Computed values

| Formula | System | Method | Vibrational wavenumber of Cl in the frozen host (lowest of its three modes) [1/cm] | Median of the three chlorine vibration frequencies in the rigid-lattice approximation [1/cm] | Highest of the three vibrational frequencies of Cl (host atoms fixed) [1/cm] |
|---|---|---|---|---|---|
| adatom of chlorine on the (111)-oriented iridium surface | most favorable site, 1.7 Cl atoms nm⁻² | rev-vdW-DF2 | 126 | 131 | 228 |